Simulation summary

Calculations on a neutral vacancy on the scandium sublattice (site 3 of 3) in Sc5AsTe5 (C2/m) (33-atom cell, from the pure elements) with PBEsol yield a formation energy of 2.17 eV.
With MACE-MPA-0 (machine-learned potential), we obtain for Pt3BSi8P6 (P1) (middle pair) (remark: doubtful: this method may have relaxed the cell to another structure than the given one) an interaction energy of the pair (negative for attraction) of 0.228 eV.
Calculations on Hf2Pt2AlSb(110) surface (I-42d) (4.4 Å film) with MACE-MPA-0+D3(BJ) (machine-learned potential) yield a surface energy of 1.89 J/m2.
With DD-RSH-CAM, we obtain for Ga2Se2Te (Cc) a calculated widest gap near the Fermi level of 2.321 eV and a calculated gap between filled and empty levels of 2.321 eV.